Calculated properties

AgLiS [Cmcm], (100) surface, 4.5 Å film | PET-MAD-S 1.6 (machine-learned potential) | surface energy: 0.4 J/m²
CdCl2 [Pnnm], (001) surface, 3.9 Å film | PBEsol | surface energy: 0.1 J/m²
Mg2CdZnO4 [P3m1], (11-20) surface, 5.0 Å film | PBE | surface energy: 1.0 J/m²
MoRu [P6̄m2, no. 187], (112̄0) facet, thickness t = 6.9 Å | LDA (remark: doubtful: it includes the strain energy of another functional's geometry) | surface energy: 3.2 J/m²